PET-OMAD-S (machine-learned potential) run on SnRuLa in C2/m, #12 finished: average volume per atom = 23.3 Å³/atom
r²SCAN run on Pt4Ag5 in I4/mmm finished: average volume per atom = 16.3 Å³/atom
r²SCAN run on Cu2ZnSiTe4 in P1 finished: average volume per atom = 26.6 Å³/atom
r²SCAN run on Sr5N2Se2 in C2/m, #12 finished: average volume per atom = 26.6 Å³/atom
rev-vdW-DF2 run on Ta2Mo2S3Se5 in Cm finished: average volume per atom = 20.3 Å³/atom
r²SCAN run on ZnSr2O3 in C2/c, #15 finished: average volume per atom = 15.1 Å³/atom
r²SCAN+D3(BJ) run on BiSbSeTe2 in Cm finished: average volume per atom = 31.7 Å³/atom
GGA-PBEsol run on Sr3CaZn2 in P4/mmm finished: average volume per atom = 33.7 Å³/atom
r²SCAN run on CdAg2GeS2Se2 in Fmm2, #42 finished: average volume per atom = 24.7 Å³/atom
GGA-PBEsol run on RuTiSr2O6 in Fm-3m, #225 finished: average volume per atom = 11.8 Å³/atom
PET-OMat-S (machine-learned potential) run on Sn2AgAu in P21/m, #11 finished: average volume per atom = 22.7 Å³/atom
PET-MAD-S 1.6 (machine-learned potential) run on Al2In2NAs3 in Amm2, #38 finished: average volume per atom = 21.8 Å³/atom
DFT-LDA run on Ag2SiTe3 in Cmc21 finished: average volume per atom = 28.6 Å³/atom
r²SCAN run on Ba2CuZn in Amm2 finished: average volume per atom = 34.2 Å³/atom
r²SCAN run on MoLu2O6 in I-42m, #121 finished: average volume per atom = 13.5 Å³/atom
r²SCAN run on Ru2MgCaO6 in P312, #149 (remark: not the ground state; doubtful) finished: average volume per atom = 12.1 Å³/atom
GGA-PBEsol run on LuNaPo2 in R-3m, #166 finished: average volume per atom = 32.1 Å³/atom
GGA-PBEsol run on Au2Ag7 in C2/m, #12 finished: average volume per atom = 16.7 Å³/atom
GGA-PBEsol run on Be2Si2SbAs3 in C2 finished: average volume per atom = 20.1 Å³/atom
r²SCAN run on Ti2In3 in P4/m finished: average volume per atom = 19.7 Å³/atom
PET-OMAD-S+D3(BJ) (machine-learned potential) run on AlInSe3 in Cmc21, #36 finished: average volume per atom = 24.1 Å³/atom
r²SCAN+D4+SOC run on BiCu in Pmma, #51 finished: average volume per atom = 22.0 Å³/atom
r²SCAN run on CoFe5Mn2 in P3m1, #156 finished: average volume per atom = 10.0 Å³/atom
GGA-PBEsol run on SnPbSSe in Cm, #8 finished: average volume per atom = 25.9 Å³/atom